A (010) slab of FeAsCl (Pmn2₁) (t_film = 17.2 Å) was studied in GGA-PBE (remark: doubtful), where its ionization potential (IP) equals 4.82 eV.
Within PET-OMAD-S (machine-learned potential), a (101) slab of RhPb₂ (I4/mcm) (t_film = 8.8 Å) is found to have a γ_surf of 0.66 J/m2.
Within GGA-PBEsol, substitutional Sn on the Sb site (SnSb) in a sheet of BiSbSeTe₂ (site fraction 1/4) (remark: doubtful) is found to have a vacuum work function of 4.87 eV.
Substitutional C on the N site (CN) (site 2 of 6) in ordered Hf₀.₅Zr₀.₅N (Pm) (dopant: C, 8.33%) was studied in GGA-PBE, where its electronic DOS in a window of about ±0.4 eV centered on the Fermi energy equals 0.297 states/eV per atom.
Substitutional Fe on the Mg site (FeMg) in MgO (site fraction 1/27) was studied in GGA-PBE, where its ΔE_sub equals 4.20 eV.
Within GGA-PBEsol, Au substituting for Ni in B20 NiSi (P213) (6.25% Au) is found to have an a-axis length of 4.514 Å, a mean dopant-site bond length (CN = 7) of 2.558 Å and a ΔV/V (per-atom volumes) of 3.057 %.
GaTe (I4/mcm) was studied in GGA-PBE, where its calculated density equals 5.723 g/cm^3, its mean NN distance equals 2.853 Å, its a-axis length equals 8.241 Å, its unit cell dimension c equals 6.745 Å and its average distance between Ga and its 4 nearest neighbours equals 3.050 Å. When GaTe (monoclinic, C2/m) is measured, the density is 5.44 g/cm³.
Within PET-OMat-S (machine-learned potential), Ir3PtAg4 (P-6m2) is found to have a θD^el of 262.7 K.
Within GGA-PBEsol, substitutional Cu on the Fe site (CuFe) in LuFe₂ (Fd-3m) (site fraction 1/16) is found to have a ΔE_sub of 0.30 eV.
Within PET-OMAD-S+D3(BJ) (machine-learned potential), a free-standing 2D crystal of BiSbTe₃ (R3m) (3-layer-thick film) is found to have a cleaving energy of 0.77 J/m2.
A (0001) slab of Ni3Ti-type HfPd₃ (t_film = 11.6 Å) was studied in GGA-PBE, where its mean NN distance equals 2.742 Å, its distance between the top and bottom atomic planes of the slab equals 9.289 Å and its shortest interatomic contact equals 2.709 Å.
Substitutional As on the S site (AsS) (site 1 of 2) in 4H-ZnS (P6₃mc) (site fraction 1/16) was studied in HSE03 (remark: doubtful), where its total spin moment per cell equals 0.000 μB and its largest atomic spin magnetic moment equals 0.000 μB.
A (100) slab of θ-Al₂O₃ (t_film = 17.4 Å) was studied in HSE06@PBE, where its CBM depth below vacuum equals 2.17 eV. When Al2O3 (phase not stated) is measured, the electron affinity is 1.35 eV.
A (11-20) slab of Ti₂InC MAX phase (t_film = 6.2 Å) was studied in r²SCAN, where its vacuum work function equals 3.52 eV.
Within PBEsol+D3, ordered InP₀.₂₅As₀.₇₅ (Cm) (remark: doubtful: it includes the strain energy of another functional's geometry) is found to have a formation energy from the elements of -0.20 eV per atom.
A (100) slab of ordered In₀.₆Ga₀.₄P₀.₆As₀.₄ (Imm2) (t_film = 4.1 Å) was studied in GGA-PBE, where its mean NN distance equals 2.450 Å, its distance between the top and bottom atomic planes of the slab equals 3.281 Å and its shortest interatomic contact equals 2.306 Å.
Within GGA-PBE, Mg₃AsBi (Pm) is found to have a V/N of 27.9 Å³/atom.
A (110) slab of Fe₂CoPd (P4/mmm) (t_film = 5.7 Å) was studied in GGA-PBEsol, where its mean NN distance equals 2.440 Å, its distance between the top and bottom atomic planes of the slab equals 3.876 Å and its shortest interatomic contact equals 2.352 Å.
Within GGA-PBEsol, GeHfSiN₄ (P2₁/m) is found to have an average distance between Si and its 4 nearest neighbours of 1.765 Å and an average distance between Hf and its 4 nearest neighbours of 2.038 Å.
Within r²SCAN, TaN (I4₁md) is found to have an a-axis length of 2.906 Å, a unit cell dimension c of 10.25 Å, a calculated density of 14.96 g/cm^3, a mean NN distance of 2.218 Å and an average distance between Ta and its 6 nearest neighbours of 2.231 Å. In the lab, TaN (hexagonal, P-62m) shows a density of 14.1 g/cm³ (directly measured, not X-ray density).
Substitutional Cl on the P site (ClP) in LiFeP (P4/nmm) (site fraction 1/8) was studied in GGA-PBEsol, where its a-axis length equals 3.673 Å, its unit cell dimension c equals 5.825 Å, its mean dopant-site bond length (CN = 4) equals 2.167 Å and its ΔV/V (per-atom volumes) equals 0.001 %.
A (110) slab of B2 CoAl (t_film = 10.1 Å) was studied in GGA-PBE, where its vacuum work function equals 4.85 eV.
BaCa₅ (C2/m) was studied in GGA-PBE, where its θD^el equals 175.3 K.
Within HSE06@PBE, a free-standing 2D crystal of ordered InTe₀.₅Se₀.₅ (P6₃mc) (2-layer-thick film) (remark: doubtful) is found to have an ionization potential (IP) of 5.44 eV.